Simulation summary

crystal	system	method	remark	segregation energy from the same sort of site in bulk Al3Sc (negative if bound) at the most stable site [eV]
Cl substituting for Al at the Σ5 (210)[001] symmetric tilt grain boundary in L12 Al3Sc	0.89 solute atoms per nm²	r2SCAN	not checked against measurements	-1.52